Calculated properties

| Crystal | Case | Method | Remark | Stable charge across the gap of amorphous In3GaZn2O8 [e] |
|---|---|---|---|---|
| In replacing Al near the interface of an amorphous Al2O3 layer on amorphous In3GaZn2O8 | interface 1, depth 2.3 Å into a-Al2O3, 4 oxygen neighbors | HISS | one site in one model; shallow levels aren't counted | 0.00 |